DFT results

(110)-oriented AlMg2Ca3 surface in P4/mmm, #123, thickness t = 8.1 Å
functional: HSE06
remark: doubtful: it includes the strain energy of another functional's geometry
surface energy: 0.7 J/m²